Calculated properties

crystal  symmetry  case  functional  remark  heat of formation [eV atom⁻¹]  measured
Sn2Zr2S5Se3  -  sheet  PBE  doubtful: it includes the strain energy of another functional's geometry  -0.9  -
tetragonal Cu2SrO2  I4_1/amd  -  SevenNet-l3i5 (machine-learned potential)  -  -1.4  -
orthorhombic MoWSTe2Se  Pmn2_1  -  PBE+D3(BJ)  -  -0.5  -
BiSbSeTe2  C2/m  sheet, 1 layer  PBE+D3  -  -0.2  -
Hf2ZrTiO8  I-42m  -  MACE-MPA-0 (machine-learned potential)  -  -3.5  -
orthorhombic Ti6MoZrS16  Immm  -  PBE  -  -1.1  -
α-quartz GeO2  P3121  -  r2SCAN  doubtful: it includes the strain energy of another functional's geometry  -1.7  formation enthalpy = -551 kJ/mol (hexagonal, 298 K)
InGaAl6As8  Imm2  -  PBEsol  -  -0.4  -
rock-salt SnSe  Fm-3m  -  MS2  -  -0.4  SnSe (Pnma): formation enthalpy = -88.7 kJ/mol (298.15 K)
trigonal Sn3S2Se4  P3m1  -  PBE+D3(BJ)  -  -0.4  -
monoclinic Ga2InAlSb4  Pm  -  MACE-MPA-0 (machine-learned potential)  -  -0.1  -
trigonal ZrPbBr6  P312  -  SCAN  doubtful: it includes the strain energy of another functional's geometry  -1.5  -
cubic AgKCsSbCl6  F-43m  -  PET-OMAD-S (machine-learned potential)  -  -1.3  -
orthorhombic Mg2Ca2LiB3N6  Fmmm  -  r2SCAN  -  -1.1  -
Zn6P3I2Br  P31m  -  r2SCAN  -  -0.5  -
orthorhombic NiFeB  Ima2  -  r2SCAN  doubtful: it includes the strain energy of another functional's geometry  -0.2  -